## Li_Ta in a-Ta₅₀N₃₂O₁₈, average over sites
RPBE on r²SCAN geometries results
remark: not checked against measurements; a learned potential made the glass; sites were chosen for an easy hop of the host's atom
binding energy to a neighbouring Ta vacancy (positive if they attract): -0.26 eV
activation energy of the vacancy hop relative to Ta's own (barrier difference less binding): -0.93 eV

## Ga_Ta in a-Ta₅₀N₃₂O₁₈, average over sites
RPBE on r²SCAN geometries results
remark: not checked against measurements; a learned potential made the glass; only 2 sites gave a value; sites were chosen for an easy hop of the host's atom
binding energy to a neighbouring Ta vacancy (positive if they attract): -0.11 eV
activation energy of the vacancy hop relative to Ta's own (barrier difference less binding): -0.81 eV

## Hf_Ta in a-TaC, average over sites
RPBE on r²SCAN geometries results
remark: not checked against measurements; a learned potential made the glass; some hops don't start from their lowest state; sites were chosen for an easy hop of the host's atom
binding energy to a neighbouring Ta vacancy (positive if they attract): 0.26 eV
barrier to hop into a neighbouring Ta vacancy: 1.05 eV
activation energy of the vacancy hop relative to Ta's own (barrier difference less binding): -0.59 eV

## K_Ta in a-Ta₄₀W₃₅Si₂₅, average over sites
PBEsol on r²SCAN geometries results
remark: not checked against measurements; a learned potential made the glass; only 1 site gave a value; sites were chosen for an easy hop of the host's atom
binding energy to a neighbouring Ta vacancy (positive if they attract): 1.55 eV

## Li on Ta's site in amorphous Cu50Ta50, mean over sites
r²SCAN results
remark: not checked against measurements; a learned potential made the glass; only 1 site gave a value; sites were chosen for an easy hop of the host's atom
binding energy to a neighbouring Ta vacancy (positive if they attract): 0.37 eV

## Hf_Ta in a-Ru₃₇Ta₃₇N₂₆, average over sites
RPBE on r²SCAN geometries results
remark: not checked against measurements; a learned potential made the glass; only 2 sites gave a value; sites were chosen for an easy hop of the host's atom
binding energy to a neighbouring Ta vacancy (positive if they attract): -0.08 eV
barrier to hop into a neighbouring Ta vacancy: 1.08 eV
activation energy of the vacancy hop relative to Ta's own (barrier difference less binding): -0.34 eV

## Pd on Ta's site in amorphous Cu50Ta50, mean over sites
PBEsol on r²SCAN geometries results
remark: not checked against measurements; a learned potential made the glass; only 2 sites gave a value; sites were chosen for an easy hop of the host's atom
binding energy to a neighbouring Ta vacancy (positive if they attract): -0.16 eV
barrier to hop into a neighbouring Ta vacancy: 0.63 eV

## Au_Ta in a-Ta₅₀Si₂₀N₃₀, average over sites
r²SCAN results
remark: not checked against measurements; a learned potential made the glass; only 1 site gave a value; sites were chosen for an easy hop of the host's atom
binding energy to a neighbouring Ta vacancy (positive if they attract): 0.77 eV

## Na_Ta in a-Ta₅₀N₃₂O₁₈, average over sites
RPBE on r²SCAN geometries results
remark: not checked against measurements; a learned potential made the glass; only 2 sites gave a value; sites were chosen for an easy hop of the host's atom
binding energy to a neighbouring Ta vacancy (positive if they attract): 0.03 eV
activation energy of the vacancy hop relative to Ta's own (barrier difference less binding): -1.69 eV

## Ga on Ta's site in amorphous Ta75Si25, mean over sites
RPBE on r²SCAN geometries results
remark: not checked against measurements; a learned potential made the glass; only 2 sites gave a value; sites were chosen for an easy hop of the host's atom
binding energy to a neighbouring Ta vacancy (positive if they attract): -0.06 eV